Computed values

Sb substituting for Si at the coincidence interface of Si-terminated CoSi2(111) with β-Si3N4(0001), most stable site, one solute atom per 0.49 nm², matched at 4:1 surface cells, rotated by 0°, Si3N4 strained by -1.2% and -1.2% / r²SCAN (remark: an idealized interface, with no sites tried inside the Si3N4) / shortest Sb-Co distance from the solute 2.37 Å / shortest Sb-Si distance from the solute 2.78 Å / Bader charge on the Sb solute atom 0.30 e / site volume of the Sb solute from Voronoi tessellation 15.5 Å3